First-principles data

## hydroxylated (0001) surface of α-Al2O3 with a bridging OH coverage of 15.3 per nm², ordered monolayer of the aminosilane C8H21NSi (O-H* + R-SiMe2(NMe2) → O-SiMe2R* + HNMe2, R = butyl), 3.41 molecules per square nanometre, with 2 in the computational cell
optB88-vdW on rev-vdW-DF2 geometries results
remark: not checked against measurements
reaction energy per molecule (from the uncoated surface and the gas, negative if favourable): 0.04 eV

## a-InZnO (In:Zn = 1:1), O atom (bonded to 2 In and 2 Zn; 2.33 Å from the defect) at interstitial H (charge +1; as a hydroxyl; nearest metals Zn at 2.5 Å, In at 2.6 Å, In at 2.6 Å, Zn at 2.6 Å and Zn at 2.9 Å)
HSE06 on r2SCAN geometries results
remark: such values missed their lab check; a learned potential made the glass; includes a lasting rearrangement of the glass
quadrupole coupling C_Q of ¹⁷O: 2.88 MHz

## the gas-phase ligand exchange RuCl2(CO)3 + AlH3 → RuHCl(CO)3 + AlH2Cl
ωB97X-D3(BJ) results
reaction entropy at 298 K and 1 bar: 19.5 J/(mol K)
zero-point contribution to the reaction enthalpy: 6.8 kJ/mol

## CH2CCH2 adsorbed on Si-terminated IrSi(011) (axes b < a < c)
detailed balance with unit sticking on RPBE//rev-vdW-DF2 results
remark: the same calculation in rev-vdW-DF2 missed its lab check on binding energies
log10 of the desorption rate constant in s⁻¹ (200 °C): 9.3
log10 of the desorption rate constant in s⁻¹ (300 °C): 10.8
log10 of the desorption rate constant in s⁻¹ (400 °C): 11.9

## one Mn atom on free-standing pristine monolayer 1H-TaS2
RPBE on rev-vdW-DF2 geometries results
remark: the same calculation in r2SCAN+rVV10 missed its lab check
binding energy (at its deepest site, against the free atom, positive if bound): 2.99 eV
energy relative to the free atom (at the transition state for passing through): 0.32 eV

## amorphous AlN with one added Ga atom, total charge +1, sample mean over the set of cells
DD-PBE0 on r2SCAN geometries results
remark: not checked against measurements; a learned potential made the glass; charge or spin leaves the guest in some cells; a lower path may be missing
barrier to migrate 10 Å from its lowest site: 3.68 eV

## one Ir atom on free-standing pristine graphene
rev-vdW-DF2 on r2SCAN+rVV10 geometries results
remark: the same calculation in r2SCAN+rVV10 missed its lab check
binding energy (at its deepest site, against the free atom, positive if bound): 1.51 eV
energy relative to the free atom (at the transition state for passing through): 5.11 eV

## gas-phase electron-impact dissociative ionization e + CrOBr2 → CrOBr⁺ + Br + 2e
ωB97M-V//ωB97X-D3(BJ) results
remark: not checked against measurements; a ground state's spin is unsure
thermochemical threshold energy at 0 K: 12.03 eV